DFT results

| Crystal | Symmetry | Functional | Remark | E_f [eV/atom] |
|---|---|---|---|---|
| Mo2NiP | C2/m | PBE | - | -0.42 |
| PbAs2CSe5 | P3m1 | LDA | doubtful: it includes the strain energy of another functional's geometry | 0.39 |
| PdCuNiSn | F-43m | PBE | - | -0.09 |
| Ba2CaTi3O9 | P4/mmm | MACE-MPA-0 (machine-learned potential) | - | -3.22 |